DFT results

compound & symmetry & method & result \\
\hline
K2MgSnPo4 & I-42m & r²SCAN+rVV10 & NN Sn–Po separation 2.88 angstrom; NN Mg–Po separation 2.93 angstrom; nearest-neighbour spacing d(K–K) 3.70 angstrom \\
Ca2ZrMoO6 & P-1 & r²SCAN+U & NN Mo–O separation 2.00 angstrom; NN Zr–O separation 2.07 angstrom; NN Ca–O separation 2.34 angstrom \\